Simulation summary

PBE+D3 predicts that monoclinic Hg₃S₂Te (C2) (+3.6% biaxial strain in the (100) plane) has a V/N of 27.9 Å³ per atom. PET-MAD-S 1.6+D3(BJ) (machine-learned potential) predicts that tetragonal ScAlN₂ (P4/mmm) has a V/N of 9.8 Å³ per atom.